tetragonal Ag2 S4 Si1 Zn1 (I$\bar{4}$) / r2SCAN / shear modulus: 19 GPa / Young's modulus: 53 GPa
orthorhombic Li2 Ni1 Sb2 Zn1 (Pna2$_1$) / r2SCAN / shear modulus: 22 GPa / Young's modulus: 59 GPa
tetragonal Al4 Fe3 Mn1 (P4/mmm) / r2SCAN / shear modulus: 72 GPa / Young's modulus: 181 GPa
tetragonal ordered Mg$_{0.625}$Zn$_{0.375}$O (I4/mmm) / r2SCAN / shear modulus: 108 GPa / Young's modulus: 270 GPa
hexagonal Na1 Se3 Y2 (P6$_3$/mmc) / r2SCAN / shear modulus: 25 GPa / Young's modulus: 64 GPa
tetragonal F1 O1 Sc1 (P4/mmm) / r2SCAN+rVV10 / shear modulus: 83 GPa / Young's modulus: 214 GPa
Ti12SiO4N12 (I-43m) / r2SCAN / shear modulus: 165 GPa / Young's modulus: 400 GPa
orthorhombic Ho2 Ru2 Si3 Zr1 (Cmcm) / r2SCAN / shear modulus: 74 GPa / Young's modulus: 187 GPa